compound  case  method  remark  Bader charge of Ir (ground state) [e]  Bader charge of Ir (with the core hole, counting its charge) [e]  range of the initial-state Ir 4f7/2 shifts over the like atoms (highest less lowest) [eV]
pristine iridium (111) substrate  surface Ir atom (bonded to 9 Ir, and to O of the adsorbate; 0.1 Å above the adsorbate-free surface's top heavy atom; one of 3 alike) beside intact adsorbed O3, θ = 0.98 nm⁻²  r2SCAN on r2SCAN+rVV10 geometries  at best metastable, as a reacted form is lower  0.24  0.06  0.30